First-principles data

crystal	space group	method	result
Ta<sub>3</sub>B<sub>8</sub> (tantalum boride)	Fmmm, No. 69	linear response in r²SCAN	electron-phonon interaction constant λ 0.32
ThSeS	F-43m, No. 216	HSE06+D3	computed E<sub>g</sub>^dir 2.98 eV; density ρ 7.48 g cm⁻³; formation energy ΔE<sub>cp</sub> relative to the most competing phases 161 meV/atom